Al₄CoRu (R3̄m, No. 166), Ge at the Al position (Ge_{Al}) (4-fold site), dopant: Ge, 25%; DFT (PBE) (remark: doubtful); lattice constant c: 19.90 Å
PbBi2SnO6 (R3), La substituting for Bi (site 2 of 2), 1 in 8; DFT-LDA (remark: doubtful); lattice constant c: 14.40 Å; mean distance from the doped site to its 6 nearest neighbours: 2.502 Å; change in volume per atom: -1.059 %
schafarzikite-type ZnSb₂O₄, Pb at the Sb position (Pb_{Sb}), sublattice concentration 1/8; DFT (PBEsol); lattice constant c: 6.129 Å; mean distance from the doped site to its 3 nearest neighbours: 2.251 Å; change in volume per atom: -0.024 %
Mo₂WTe₆ (P3m1, No. 156), Re at the Mo position (Re_{Mo}) (site 2 of 2), sublattice concentration 1/8; rev-vdW-DF2 (remark: doubtful); lattice constant c: 21.18 Å
ZrTi₂S₃Se₃ (P3m1, No. 156), As at the Se position (As_{Se}) (site 1 of 3), dopant: As, 16.7%; rev-vdW-DF2 (remark: doubtful); lattice constant c: 17.63 Å
AlInS₃ (R3̄, No. 148), I at the S position (I_{S}), sublattice concentration 1/18; DFT (PBE) (remark: doubtful); lattice constant c: 17.83 Å; mean distance from the doped site to its 4 nearest neighbours: 3.090 Å; change in volume per atom: 5.007 %
In₂CaSi₂ (P4mm, No. 99), Pb at the In position (Pb_{In}) (site 1 of 2), dopant: Pb, 25%; DFT (PBEsol); lattice constant c: 7.034 Å; mean distance from the doped site to its 10 nearest neighbours: 3.186 Å; change in volume per atom: 3.313 %
ordered BaHf₀.₅Zr₀.₅O₃ (P4/mmm, No. 123), Cl at the O position (Cl_{O}) (next to 2 Zr), sublattice concentration 1/18; DFT (PBEsol); lattice constant c: 8.352 Å; mean distance from the doped site to its 2 nearest neighbours: 2.472 Å; change in volume per atom: 3.490 %